First-principles data

r²SCAN predicts that the Mössbauer signal from 193Ir nuclei in Sr-Ir-Au-Al compound Sr2IrAuAl4 (space group Amm2) has an Ir Mössbauer ΔEQ of 3.42 mm/s, an iridium electric field gradient (Vzz) of 22.2 ×10²¹ V/m² and a ηQ(Ir) of 0.04.
r²SCAN predicts that the 197Au Mössbauer spectrum of ThAu2 (space group P6/mmm) has an Au Mössbauer ΔEQ of 4.57 mm/s, a gold electric field gradient (Vzz) of 43.1 ×10²¹ V/m² and a ηQ(Au) of 0.00.
r²SCAN gives the Mössbauer signal from 197Au nuclei in Mg-Pd-Au compound Mg3PdAu (space group Cmcm) an Au Mössbauer ΔEQ of -0.50 mm/s, a gold electric field gradient (Vzz) of -4.70 ×10²¹ V/m² and a ηQ(Au) of 0.06.
r²SCAN predicts that the Mössbauer signal from 193Ir nuclei in Y-Ru-Ir compound Y4RuIr (space group P21/c) has an Ir Mössbauer ΔEQ of -2.47 mm/s, an iridium electric field gradient (Vzz) of -16.0 ×10²¹ V/m² and a ηQ(Ir) of 0.14.
r²SCAN gives the Mössbauer signal from 193Ir nuclei in La-Ir-Sn compound La3Ir2Sn7 (space group Cmmm) an Ir Mössbauer ΔEQ of -0.60 mm/s, an iridium electric field gradient (Vzz) of -3.88 ×10²¹ V/m² and a ηQ(Ir) of 0.18.
r²SCAN predicts that the Mössbauer signal from 197Au nuclei in Ba-Au compound Ba3Au (space group P4/mmm) has an Au Mössbauer ΔEQ of -0.15 mm/s, a gold electric field gradient (Vzz) of -1.38 ×10²¹ V/m² and a ηQ(Au) of 0.00.
r²SCAN predicts that the Mössbauer signal from 193Ir nuclei in lanthanum iridium silicide La3IrSi3 (space group C2/m) has an Ir Mössbauer ΔEQ of 1.45 mm/s, an iridium electric field gradient (Vzz) of 9.40 ×10²¹ V/m² and a ηQ(Ir) of 0.09.
r²SCAN+rVV10 gives the 193Ir Mössbauer spectrum of BiIrCl6 (space group C2) an Ir Mössbauer ΔEQ of -0.36 mm/s, an iridium electric field gradient (Vzz) of -2.09 ×10²¹ V/m² and a ηQ(Ir) of 0.80.
r²SCAN gives the Mössbauer signal from 193Ir nuclei in lithium hafnium iridium oxide Li4HfIrO6 (space group C2) an Ir Mössbauer ΔEQ of -5.45 mm/s, an iridium electric field gradient (Vzz) of -34.0 ×10²¹ V/m² and a ηQ(Ir) of 0.49.
r²SCAN gives the Mössbauer signal from 197Au nuclei in Ba-Au-In compound Ba2Au2In (space group Cmmm) an Au Mössbauer ΔEQ of 3.19 mm/s, a gold electric field gradient (Vzz) of 28.5 ×10²¹ V/m² and a ηQ(Au) of 0.58.
r²SCAN predicts that the Mössbauer signal from 197Au nuclei in Y-Au-Ga compound Y2AuGa3 (space group Cm) has an Au Mössbauer ΔEQ of 2.07 mm/s, a gold electric field gradient (Vzz) of 18.6 ×10²¹ V/m² and a ηQ(Au) of 0.56.
r²SCAN gives the Mössbauer signal from 197Au nuclei in AuSiAs (space group C2) an Au Mössbauer ΔEQ of 5.18 mm/s, a gold electric field gradient (Vzz) of 48.6 ×10²¹ V/m² and a ηQ(Au) of 0.15.